| formula | symmetry | method | result |
|---|---|---|---|
| CuCNH2S2 | P212121 | r²SCAN | V<sub>zz</sub>(N) -5.89 ×10²¹ V/m²; EFG asymmetry parameter η at the N site 0.35; magnitude of C<sub>Q</sub>(N) 2.91 MHz; position of the highest-frequency peak in the nitrogen NQR spectrum 2.44 MHz |
| SrCa2Zn2Si2 | R-3m | r2SCAN+rVV10 | V<sub>zz</sub>(Sr) -0.85 ×10²¹ V/m²; EFG asymmetry parameter η at the Sr site 0.00; magnitude of C<sub>Q</sub>(Sr) 6.27 MHz; position of the highest-frequency peak in the strontium NQR spectrum 1.05 MHz; V<sub>zz</sub>(Ca) -0.03 ×10²¹ V/m²; V<sub>zz</sub>(Zn) 9.52 ×10²¹ V/m² |
| KAgScCl<sub>5</sub> | C2/c, No. 15 | r2SCAN+rVV10 | V<sub>zz</sub>(K) -1.88 ×10²¹ V/m²; EFG asymmetry parameter η at the K site 0.40; magnitude of C<sub>Q</sub>(K) 2.74 MHz; position of the highest-frequency peak in the potassium NQR spectrum 1.41 MHz; V<sub>zz</sub>(Ag) 5.65 ×10²¹ V/m²; EFG asymmetry parameter η at the Ag site 0.62 |
| MnFe(PO<sub>4</sub>)<sub>2</sub> | Pmn2<sub>1</sub>, No. 31 | r2SCAN+U | V<sub>zz</sub>(Mn) 3.10 ×10²¹ V/m²; EFG asymmetry parameter η at the Mn site 0.55; magnitude of C<sub>Q</sub>(Mn) 24.7 MHz; position of the highest-frequency peak in the manganese NQR spectrum 7.04 MHz; V<sub>zz</sub>(Fe) -8.88 ×10²¹ V/m²; EFG asymmetry parameter η at the Fe site 0.56 |
| RhPd<sub>6</sub>Zn<sub>5</sub> | Cmmm, No. 65 | r²SCAN | V<sub>zz</sub>(Rh) 1.95 ×10²¹ V/m²; EFG asymmetry parameter η at the Rh site 0.11 |
| La3AgGeSe7 | P63 | r2SCAN+rVV10 | V<sub>zz</sub>(Ag) 15.2 ×10²¹ V/m²; EFG asymmetry parameter η at the Ag site 0.00; V<sub>zz</sub>(La) -6.10 ×10²¹ V/m²; EFG asymmetry parameter η at the La site 0.86; magnitude of C<sub>Q</sub>(La) 30.4 MHz; position of the highest-frequency peak in the lanthanum NQR spectrum 5.99 MHz |
| Tl3Bi3USe8 | R-3m, No. 166 | r2SCAN+rVV10 | V<sub>zz</sub>(Tl) -6.31 ×10²¹ V/m²; EFG asymmetry parameter η at the Tl site 0.22; V<sub>zz</sub>(Bi) 8.12 ×10²¹ V/m²; EFG asymmetry parameter η at the Bi site 0.43; magnitude of C<sub>Q</sub>(Bi) 82.9 MHz; position of the highest-frequency peak in the bismuth NQR spectrum 13.6 MHz |
| Cs<sub>2</sub>Ru(NO)Cl<sub>5</sub>·2H<sub>2</sub>O | P2<sub>1</sub>/c, No. 14 | r²SCAN | V<sub>zz</sub>(Ru) 7.29 ×10²¹ V/m²; EFG asymmetry parameter η at the Ru site 0.04; magnitude of C<sub>Q</sub>(Ru) 81.0 MHz; position of the highest-frequency peak in the ruthenium NQR spectrum 24.3 MHz; V<sub>zz</sub>(N) -2.74 ×10²¹ V/m²; EFG asymmetry parameter η at the N site 0.20 |
| ScMn6Ga6 | Imm2 | r²SCAN | V<sub>zz</sub>(Sc) 1.30 ×10²¹ V/m²; EFG asymmetry parameter η at the Sc site 0.43; magnitude of C<sub>Q</sub>(Sc) 6.94 MHz; position of the highest-frequency peak in the scandium NQR spectrum 1.46 MHz |
| Ba<sub>3</sub>AgAu | P-1, No. 2 | r²SCAN | V<sub>zz</sub>(Ag) 4.88 ×10²¹ V/m²; EFG asymmetry parameter η at the Ag site 0.12 |
| Tl<sub>2</sub>AgICl<sub>4</sub> | P2/m, No. 10 | r2SCAN+rVV10 | V<sub>zz</sub>(Ag) -17.9 ×10²¹ V/m²; EFG asymmetry parameter η at the Ag site 0.09; V<sub>zz</sub>(I) 175 ×10²¹ V/m²; EFG asymmetry parameter η at the I site 0.03; magnitude of C<sub>Q</sub>(I) 2919 MHz; position of the highest-frequency peak in the iodine NQR spectrum 876 MHz |
| AgPtBr<sub>2</sub>F<sub>4</sub> | C2/m, No. 12 | r²SCAN | V<sub>zz</sub>(Ag) 5.60 ×10²¹ V/m²; EFG asymmetry parameter η at the Ag site 0.13; V<sub>zz</sub>(Br) -34.5 ×10²¹ V/m²; EFG asymmetry parameter η at the Br site 0.80; magnitude of C<sub>Q</sub>(Br) 258 MHz; position of the highest-frequency peak in the bromine NQR spectrum 142 MHz |